Computed values

Cd3Hg3S3Te2Se (P31m); MS2 (remark: doubtful: it includes the strain energy of another functional's geometry); mixing enthalpy with respect to P3m1 CdHgSTe and P3m1 CdHgSSe -0.497 meV/atom